First-principles data

freestanding ZrO2 membrane with (100) faces and 6 cation layers, derived from the monoclinic P21/c polymorph, with 2 HCl taken up on each face per 28 Å² cell by r2SCAN on r2SCAN+rVV10 geometries (remark: not checked against measurements; sensitive to the arrangement of H) -> absolute value of the vacuum-level discontinuity across the film 0.00 eV
t-HfO2 (100) slab in vacuum (P42/nmc, 8 cation layers), indexed on a 3.6 × 3.6 × 5.2 Å cell, with 1 NH3 taken up on each face per 37 Å² cell by LDA on r2SCAN+rVV10 geometries (remark: not checked against measurements; it may have no barrier to the lower form; sensitive to the arrangement of H; only metastable) -> absolute value of the vacuum-level discontinuity across the film 0.00 eV
a free-standing (110) film of 4 cation layers cut from tetragonal (P42/nmc) Hf0.5Zr0.5O2, indexed on a 3.6 × 3.6 × 5.2 Å cell, Hf and Zr in alternate planes, with 2 H2O taken up on each face per 26 Å² cell by HSE06 on r2SCAN+rVV10 geometries (remark: not checked against measurements; sensitive to the arrangement of H) -> absolute value of the vacuum-level discontinuity across the film 0.00 eV